Simulation summary

We ran RPBE on r²SCAN geometries on an excess Na atom in non-crystalline Ru₈₀P₂₀ (starting positions at the largest voids, after relaxation, mean over sites) (remark: not checked against measurements; a learned potential made the glass) and found that its solution energy with respect to elemental bulk Na is 2.02 eV.
We ran PBEsol on r²SCAN geometries on Y on the Ta site in trigonal Ta₂N (tantalum heminitride) (P-31m) (chemical potentials bounded by the elemental phases or spontaneous vacancy formation, competing compounds not considered) (remark: not checked against measurements) and found that its heat of solution of bulk yttrium at the Ta-rich limit is 0.51 eV and its heat of solution of bulk yttrium at the N-rich limit is -1.08 eV.
When an excess Sn atom dissolved in methylated organosilicate (SiCOH), one –CH3 per Si (charge +1, Fermi level at the gap centre, ⟨lowest-energy site⟩ averaged over the simulation cells) is calculated with DFT-r2SCAN (remark: not checked against measurements; the glass is a bond-switching model), the solution energy with respect to elemental bulk Sn is 2.79 eV and the E_sol vs. isolated Sn atom is -0.34 eV.
We ran RPBE on r²SCAN geometries on a Nb interstitial in orthorhombic IrSi (iridium monosilicide) (Pnma) (remark: not checked against measurements; it pushes an atom of Ir off its site) and found that its Nb defect formation energy (reference: elemental bulk Nb) is 1.95 eV.
We ran PBE0-D3(BJ) on r²SCAN+rVV10 geometries on one CO2 molecule in borosilicate glass with four B to 15 Si (modelled as Si30B8O72) (at one cell's lowest site, centred 3.32 Å from the nearest atom of the undisturbed glass, closest contact O to O 3.08 Å) (remark: not checked against measurements; the glass is a bond-switching model) and found that its binding energy of the dissolved species in the host (free gas as zero, negative if bound) is -0.41 eV.
We ran RPBE on r²SCAN geometries on Ca on the Si site in orthorhombic RhSi (rhodium monosilicide) (Pnma) (chemical potentials bounded by the elemental phases or spontaneous vacancy formation, competing compounds not considered) (remark: not checked against measurements) and found that its heat of solution of bulk calcium at the Rh-rich limit is 1.09 eV and its heat of solution of bulk calcium at the Si-rich limit is 2.67 eV.
We ran PBEsol on r²SCAN geometries on an excess Fe atom in non-crystalline Si₃N₄ (charge +1, Fermi level at the gap centre, ⟨lowest-energy site⟩ averaged over the simulation cells) (remark: not checked against measurements; a learned potential made the glass; the guest binds to a flaw of the glass in some cells) and found that its solution energy with respect to elemental bulk Fe is 1.87 eV and its E_sol vs. isolated Fe atom is -3.79 eV.
When interstitial Pd in MoSi2 (I4/mmm) is calculated with DFT-r2SCAN (remark: not checked against measurements; may not be converged with the cell's size), the Pd defect formation energy (reference: elemental bulk Pd) is 4.12 eV.
When an excess Mo atom in non-crystalline ZrO₂ (charge +5, Fermi level at the gap centre, ⟨lowest-energy site⟩ averaged over the simulation cells) is calculated with DFT-r2SCAN (remark: not checked against measurements; a learned potential made the glass), the solution energy with respect to elemental bulk Mo is -0.25 eV and the E_sol vs. isolated Mo atom is -5.86 eV.
When Nb on the Ta site in cubic TaC (tantalum monocarbide) (Fm-3m) (chemical potentials bounded by the elemental phases or spontaneous vacancy formation, competing compounds not considered) is calculated with DFT-r2SCAN (remark: not checked against measurements), the heat of solution of bulk niobium at the Ta-rich limit is -0.79 eV and the heat of solution of bulk niobium at the C-rich limit is -1.42 eV.
When the V_Al–N complex in trigonal Al3 Ni2 (P-3m1) (N–vacancy complex on the most favourable inequivalent Al site, 4-fold Al coordination, with one Ni displaced from its own site into an Al site, with vacancy formation, N drawn from NH₃ giving off H₂, Al reservoir the pure element) is calculated with DFT-r2SCAN (remark: not checked against measurements), the solution energy E_sol excluding zero-point energy is 3.97 eV and the solution energy E_sol including zero-point energy is 3.55 eV.
When interstitial Cd in NbN (P-6m2) is calculated with optB86b-vdW on r²SCAN geometries (remark: not checked against measurements; a structure wasn't relaxed in its final electronic state; a lower, disordered structure isn't counted; it pushes an atom of Nb off its site), the Cd defect formation energy (reference: elemental bulk Cd) is 13.74 eV.